Calculated properties

Crystal; Space group; System; Functional; Result
SrSn4Se5; Immm; -; r²SCAN; maximum distance from Sr to its first-shell neighbors 3.104 angstrom
SrIn2O4; Pnma; +0.8% biaxial strain in the (001) plane; r²SCAN; "maximum distance from Sr to its first-shell neighbors 2.765 angstrom; ε_⊥ (normal to the (001) plane) -0.700 %"
Cu2Sn2Sr; C2/m; uniaxially strained by +1% along [001]; r²SCAN; "maximum distance from Sr to its first-shell neighbors 3.858 angstrom; average transverse strain -0.291 %"
BaSr2Tl3S3Cl3; Cm; +1% biaxial strain in the (001) plane; r²SCAN; "maximum distance from Sr to its first-shell neighbors 2.980 angstrom; ε_⊥ (normal to the (001) plane) -0.965 %"
O6Sr2TiZr; C2/m; biaxially strained by -0.8% in the (001) plane; r²SCAN; "maximum distance from Sr to its first-shell neighbors 2.636 angstrom; ε_⊥ (normal to the (001) plane) 0.594 %"
SrCaO4; C2; -1.5% biaxial strain in the (001) plane; r²SCAN; "maximum distance from Sr to its first-shell neighbors 2.564 angstrom; ε_⊥ (normal to the (001) plane) 1.386 %"
SrSc2O4; Ama2; -; r²SCAN; maximum distance from Sr to its first-shell neighbors 2.740 angstrom
KSrI3; Cmcm; -; r²SCAN; maximum distance from Sr to its first-shell neighbors 3.298 angstrom
SrLi2GeS2Se2; C2; -1% biaxial strain in the (001) plane; r²SCAN; "maximum distance from Sr to its first-shell neighbors 3.340 angstrom; ε_⊥ (normal to the (001) plane) 0.707 %"
strontium hafnium oxide (SrHfO3); Cmcm; biaxially strained by -1% in the (001) plane; r²SCAN; "maximum distance from Sr to its first-shell neighbors 2.891 angstrom; ε_⊥ (normal to the (001) plane) 0.777 %"
MgO6Sr5; C2/m; biaxially strained by +3% in the (100) plane; r²SCAN; "maximum distance from Sr to its first-shell neighbors 2.739 angstrom; ε_⊥ (normal to the (100) plane) -2.004 %"
Sr3Ca3CoCu2Al3; Cm; at 0.5 GPa; r²SCAN; "maximum distance from Sr to its first-shell neighbors 3.369 angstrom; relative change in volume ΔV/V_0 -2.103 %"